{"compound": "amorphous In-Ga mixed oxide with a molar In-to-Ga ratio of 2:1", "system": "O atom (neighbours In at 2.08 Å (which has 5 O), In at 2.15 Å (5 O), In at 2.15 Å (5 O), In at 2.42 Å (6 O)), pristine, quenched model 1, 1 eV broadening, energies calibrated against the measured ZnO peak", "method": "r2SCAN with a full core hole", "remark": "not checked against measurements; a learned potential made the glass", "O K-edge XAS peak cross-section (1st of 3 peaks) [Mb]": 1.27, "O K-edge XAS peak cross-section (peak 2 of 3) [Mb]": 0.72, "O K-edge absorption cross section at the 3rd of 3 peaks [Mb]": 0.39}
{"compound": "tetragonal iridium oxide (IrO2)", "space_group": "P42/mnm", "system": "Ca diffusion via vacancies, Ir-substitutional, in a pair with V_Ir, rich limits at Δμi = 0 or zero vacancy formation energy, whichever is reached first, without other compounds", "method": "DFT (r2SCAN)", "remark": "this method missed its lab check; a structure wasn't relaxed in its final electronic state; diffusion in real samples may be far faster", "Ea for diffusion, equilibrium cv, Ir-rich [eV]": 8.52, "Ea for diffusion, equilibrium cv, O-rich [eV]": 5.66}